LiPuF4 in I4_1/a | r2SCAN+U | net magnetization: 0.0 μ_B/atom
La3MgAg4 in P4/mmm | r2SCAN meta-GGA | net magnetization: 0.0 μ_B/atom
YNb2Fe9 in R-3m | r2SCAN meta-GGA | net magnetization: 1.5 μ_B/atom
CrPd2Pt8 in C2/m | r2SCAN meta-GGA | net magnetization: 0.0 μ_B/atom
Ti3Si in P4_2/n | r2SCAN meta-GGA | net magnetization: 0.0 μ_B/atom
FePd5 in Cmmm | r2SCAN meta-GGA | net magnetization: 0.9 μ_B/atom
MgNiRh2N in P4/mmm | r2SCAN meta-GGA | net magnetization: 0.1 μ_B/atom
Sc2MoAg in P4/mmm | r2SCAN meta-GGA | net magnetization: 0.0 μ_B/atom
CaLaCrMoO6 in Pc | r2SCAN+U | net magnetization: 0.1 μ_B/atom
Li4MnNp3Se8 in R-3m | r2SCAN meta-GGA | net magnetization: 0.0 μ_B/atom
CrZrO4 in P2/c | r2SCAN+U | net magnetization: 0.0 μ_B/atom
V4Fe2N in Fd-3m | r2SCAN meta-GGA | net magnetization: 0.6 μ_B/atom
La5Co2Au in I4/mcm | r2SCAN meta-GGA | net magnetization: 0.0 μ_B/atom
Ce2UNpN4 in P2/m | r2SCAN meta-GGA | net magnetization: 0.0 μ_B/atom
V4CrRu5 in P4/mmm | r2SCAN meta-GGA | net magnetization: 0.1 μ_B/atom
C11H14CuN4O7 in P-1 | r2SCAN+rVV10 | net magnetization: 0.0 μ_B/atom
Na3V(CO3)(PO4) in P2_1/m | r2SCAN+U | net magnetization: 0.0 μ_B/atom
Cs2ReI2Br4 in I4/mmm | r2SCAN+rVV10 | net magnetization: 0.0 μ_B/atom
CrNiPd3 in C2/c | r2SCAN meta-GGA | net magnetization: 0.0 μ_B/atom
FrFeMo2O8 in P-3 | r2SCAN+U | net magnetization: 0.0 μ_B/atom
La12Co6Au in Im-3 | r2SCAN meta-GGA | net magnetization: 0.0 μ_B/atom
Fe2Pd3Pt2 in C2/m | r2SCAN meta-GGA | net magnetization: 1.2 μ_B/atom
YMgNiZn in F-43m | r2SCAN meta-GGA | net magnetization: 0.0 μ_B/atom
Cr4O3F9 in P1 | r2SCAN+U | net magnetization: 0.6 μ_B/atom